Simulation summary

DD-r2SCANH gives Al4P3As (space group #121) ([001] axis strained uniaxially by +2.4%) a calculated smallest direct gap of 2.489 eV.